Simulation summary

Q: What does LAK ΔSCF on r2SCAN geometries give for an O atom (bonded to 1 Si at 1.62 Å and 1 La at 2.20 Å with an angle of 149°; bonded to the added La; 3.7 Å into the amorphous SiO2 from the electrode's outer plane) at La on Si's site (2.9 Å into the amorphous SiO2 from the electrode's outer plane) in a stack of amorphous SiO$_2$ film with TiN(001) top and bottom electrodes and 1.7 × 10¹⁴ cm⁻² of extra oxygen (remark: atoms' shifts narrowly missed their lab check; one small model of the interface; atoms move off their sites; the shift's zero is unsure by a few tenths of an eV)?
A: The core-level O 1s binding-energy shift (relative to the mean line 3 to 5.5 Å from the metal in the amorphous SiO2 without the defect) is -2.21 eV.

Task: estimate the HSE06 ΔSCF on r2SCAN geometries result for an O atom (neighbours Ga at 2.07 Å (which has 5 O), In at 2.15 Å (6 O), In at 2.23 Å (5 O), In at 2.30 Å (6 O)) in amorphous ternary oxide containing indium and gallium in a mole ratio of 2 to 1 (quenched structure 5, no defects) (remark: not checked against measurements; a learned potential made the glass).
Answer: core-level O 1s binding-energy shift (relative to its element's mean in the defect-free film) 0.20 eV

Q: What does PBEsol ΔSCF on r2SCAN geometries give for the Sc-Mg pair (Sc$_\text{Hf}$–Mg$_\text{Hf}$) in m-HfO$_2$ (charge -1, atom: O with 1 O at 1.50 Å, 1 Mg at 2.05 Å and 1 Hf at 2.20 Å, 2.1 Å from the defect) (remark: such values missed their lab check; less sure, as charge may have moved towards the hole)?
A: The core-level O 1s binding-energy shift (relative to the same site in the perfect crystal) is 1.78 eV and the core-level O 1s binding-energy shift (relative to the mean over O's sites in the perfect crystal) is 1.54 eV.

Q: What does LAK ΔSCF on r2SCAN geometries give for an O atom (neighbours Ga at 1.84 Å (which has 4 O), Zn at 2.03 Å (4 O), Zn at 2.09 Å (4 O), Zn at 2.17 Å (3 O); 2.99 Å from the defect) at an O vacancy holding one H (charge +1; as H on metal; the missing O was bonded to 1 Ga and 2 Zn; nearest metals Zn at 1.7 Å, Zn at 1.8 Å, Ga at 2.9 Å, Zn at 3.0 Å and Zn at 3.5 Å) in amorphous ternary oxide containing gallium and zinc in a mole ratio of 1 to 5 (remark: not checked against measurements; a learned potential made the glass; without the cell's charged background, about 0.2 eV higher per unit of positive charge)?
A: The core-level O 1s binding-energy shift (relative to its element's mean in the defect-free film) is 0.02 eV.

Task: estimate the HSE06 ΔSCF on r2SCAN geometries result for the Zr-Zn pair (Zr$_\text{Ga}$–Zn$_\text{Ga}$) in beta-Ga$_2$O$_3$ (charge 0, on the Ga site with 6 O at 1.94 to 2.07 Å, atom: O with 1 Ga at 1.83 Å, 1 Zr at 1.97 Å and 1 Zn at 2.09 Å, 2.0 Å from the defect) (remark: such values missed their lab check).
Answer: core-level O 1s binding-energy shift (relative to the same site in the perfect crystal) -0.06 eV and core-level O 1s binding-energy shift (relative to the mean over O's sites in the perfect crystal) -0.29 eV

Task: estimate the PBEsol ΔSCF on r2SCAN+rVV10 geometries result for an O atom (bonded to C, and to Zr of the surface) of intact adsorbed butanal on hydroxylated m-ZrO$_2$($\bar{1}$11) slab with 4.5 bridge-bonded OH per nm² of surface (surface coverage 0.75 nm⁻²) (remark: not checked against measurements; a bond of the surface opens).
Answer: core-level O 1s binding-energy shift (relative to O bonded to C in gaseous butanal) -2.79 eV

Task: estimate the HSE06 ΔSCF result for an O atom (bonded to 1 H at 1.01 Å, 1 Zn at 2.02 Å and 2 In at 2.12 to 2.41 Å; bonded to the added H; 6.6 Å into the amorphous In3GaZn2O8 from the other interface) at Sn on In's site with added H (charge +2; 7.1 Å into the amorphous In3GaZn2O8 from the interface) in a stack of a-Al$_2$O$_3$/a-In$_3$GaZn$_2$O$_8$ stack (remark: atoms' shifts narrowly missed their lab check; one small model of the interface).
Answer: core-level O 1s binding-energy shift (relative to the same atom without the defect) 2.42 eV

Q: What does HSE06 ΔSCF on r2SCAN geometries give for an O atom (of a hydroxyl; neighbours Zn at 1.96 Å (which has 4 O), Zn at 2.00 Å (5 O), In at 2.20 Å (6 O); H at 0.993 Å; 0.99 Å from the defect) at two interstitial H from a split H2 (charge 0; as one H on metal and a hydroxyl; the metals nearest to either H are Zn at 1.6 Å, Zn at 2.4 Å, Zn at 2.4 Å, Zn at 2.5 Å and In at 2.6 Å) in amorphous ternary oxide containing indium and zinc in a mole ratio of 1 to 2 (remark: a learned potential made the glass)?
A: The core-level O 1s binding-energy shift (relative to its element's mean in the defect-free film) is 1.56 eV.